Calculated properties

r2SCAN meta-GGA gives trigonal InAlN2 (P3m1, no. 156) (ε_biax = +0.5% in the (11-20) plane) a perpendicular strain ε_⊥ along the (11-20) normal of -0.377 %.
r2SCAN meta-GGA gives trigonal TaCrC (P3m1, no. 156) (ε_biax = +1.5% in the (11-20) plane) a perpendicular strain ε_⊥ along the (11-20) normal of -0.775 %.
r2SCAN meta-GGA predicts that rhombohedral InGaZnO4 (R3m, no. 160) (ε_biax = -3% in the (11-20) plane) has a perpendicular strain ε_⊥ along the (11-20) normal of 3.472 %.
HSE06 hybrid DFT gives corundum-type In2S3 (ε_biax = -3% in the (11-20) plane) a perpendicular strain ε_⊥ along the (11-20) normal of 3.097 %.
r2SCAN meta-GGA gives trigonal HfTiSn2C4 (P3m1, no. 156) (ε_biax = -3% in the (11-20) plane) a perpendicular strain ε_⊥ along the (11-20) normal of 2.669 %.
HSE06 hybrid DFT predicts that trigonal InAl5As3Sb3 (P3m1, no. 156) (ε_biax = -0.5% in the (11-20) plane) has a perpendicular strain ε_⊥ along the (11-20) normal of 0.311 %.
r2SCAN meta-GGA predicts that trigonal InAlSb2 (P3m1, no. 156) (ε_biax = +1.5% in the (11-20) plane) has a perpendicular strain ε_⊥ along the (11-20) normal of -0.914 %.
HSE06 hybrid DFT gives trigonal SiC (P3m1, no. 156) (ε_biax = +3% in the (11-20) plane) a perpendicular strain ε_⊥ along the (11-20) normal of -0.766 %.